Compound	Space group	System	Functional	Result	measured
Ta2WIr3Ge3	Imm2	-	DFT-PBE	net magnetic moment μ 0.00 μB/atom	-
KGd2CuMo4O16	C2/c	-	DFT-r2SCAN	calculated density 5.42 g/cm³; E_compound − E_competing phases -2 meV atom⁻¹; cohesive energy 5.84 eV per atom	-
MgPd2Sb	Fm-3m	-	DFT-PBE	V/N 17.6 A^3/atom	-
MnFe(CN)₆	Fm-3m, No. 225	-	DFT-r2SCAN	calculated density 1.84 g/cm³; E_compound − E_competing phases 323 meV atom⁻¹; cohesive energy 5.67 eV per atom	-
ReTe₂	P-1, No. 2	-	r2SCAN+rVV10	calculated density 9.47 g/cm³; cohesive energy 4.44 eV per atom	ReTe2 (orthorhombic, Pbca): density = 9.712 g/cm³ (calculated from lattice constants)
Tl₂SbAsO₆	P-31c, No. 163	-	r2SCAN+rVV10	calculated density 7.11 g/cm³; E_compound − E_competing phases 14 meV atom⁻¹; cohesive energy 4.11 eV per atom	-
Rb2NbClF6	Fmm2	-	r2SCAN+rVV10	calculated density 3.05 g/cm³; E_compound − E_competing phases 31 meV atom⁻¹; cohesive energy 4.67 eV per atom	-
MnP₂O₆	C2/c, No. 15	-	r2SCAN+U	calculated density 3.24 g/cm³	MnP2O6 (amorphous): density = 2.92 g/cm³ (melt-quenched glass)
LiVO₂	C2/m, No. 12	-	r2SCAN+U	calculated density 4.17 g/cm³; E_compound − E_competing phases -46 meV atom⁻¹	LiVO2 (R-3m): density = 4.4 g/cm³
Co₂OCl₂	Fddd, No. 70	-	r2SCAN+U	enthalpy of formation -1.04 eV per atom	-
WMoCl6	P312	-	r2SCAN linear response, mean field	mean-field Néel temperature T_N from linear-response theory 500 K	-
CoMn₂O₄	I4₁/amd, No. 141	-	DFT-HSE06	HSE06 band gap 1.83 eV	-
Bi2ThO4F2	I4/mmm	-	r2SCAN+rVV10	calculated direct band gap 3.66 eV	-
VBrCl₂	C2/m, No. 12	-	r2SCAN+U	calculated direct band gap 1.13 eV	-
ThFeAl	P-62m, No. 189	-	DFT-r2SCAN	max. atomic moment 2.39 Bohr magnetons; saturation magnetic polarisation Js 0.00 T; absolute value of the spin polarization at EF 0.0 %; E(lowest non-FM order) − E(FM) -92.2 meV per magnetic atom	-
CoIBr	P3m1	double counting: following, kelvin: 600	PBEsol+DMFT at 600 K with no U on the anions, paramagnetic	PM-state E_gap (DMFT) 2.7 eV; largest long-time local moment (z component, paramagnetic DMFT) 2.9 Bohr magnetons; highest DMFT-calculated instantaneous local moment along the quantization axis 2.88 Bohr magnetons	-
BaSi3P4Se	I212121	-	DFT-HSE06	calculated bandgap energy 0.76 eV	-
Tl₄TeO₅	P2₁, No. 4	-	r2SCAN+rVV10	calculated density 9.41 g/cm³; E_compound − E_competing phases 30 meV atom⁻¹; cohesive energy 3.57 eV per atom	-
MnV4N5	Cm	-	DFT-r2SCAN	enthalpy of formation -1.16 eV per atom	-
FeS	R3m, No. 160	-	DFT-r2SCAN	max. atomic moment 3.29 Bohr magnetons; saturation magnetic polarisation Js 0.00 T; absolute value of the spin polarization at EF 0.0 %; E(lowest non-FM order) − E(FM) -153.3 meV per magnetic atom	FeS (hexagonal): ordered moment = 4 μB (for Fe, neutron diffraction)
MgZn2-type KPb₂	-	-	DFT-PBE	enthalpy of formation -0.19 eV per atom	-
TiVO₄	Pnc2, No. 30	-	DFT-r2SCAN	calculated density 4.54 g/cm³; E_compound − E_competing phases 35 meV atom⁻¹; cohesive energy 6.39 eV per atom	-
LaYBi	I4/mmm, No. 139	-	DFT-r2SCAN	V/N 33.0 A^3/atom	-
AlGeSe	R-3m, No. 166	-	r2SCAN+rVV10	calculated bandgap energy 1.08 eV	-